{"compound": "MgBi₄O₈", "space_group": "No. 2", "method": "r2SCAN with spin–orbit coupling", "remark": "The undoped crystal's own electrons and holes change the coefficient by 10 μV/K or more up to 10¹⁹ per cm³ at 900 K, and the second set's often at heavier doping and lower temperature too. Those values hang on the gap, and on giving electrons and holes the same relaxation time. r2SCAN usually makes a gap too narrow. HSE06 gives these bands a gap of 1.68 eV", "electrical conductivity per relaxation time σ/τ of the undoped material in its most conductive direction at 600 K [×10¹⁸ per Ω m s]": 0.00050, "electrical conductivity per relaxation time σ/τ of the undoped material in its most conductive direction at 900 K [×10¹⁸ per Ω m s]": 0.028, "second-largest eigenvalue of the σ/τ tensor at zero doping and 600 K [×10¹⁸ per Ω m s]": 0.00029, "second-largest eigenvalue of the σ/τ tensor at zero doping and 900 K [×10¹⁸ per Ω m s]": 0.016, "undoped electrical conductivity normalised by relaxation time τ (third principal axis, 600 K) [×10¹⁸ per Ω m s]": 0.00016, "undoped electrical conductivity normalised by relaxation time τ (third principal axis, 900 K) [×10¹⁸ per Ω m s]": 0.0088}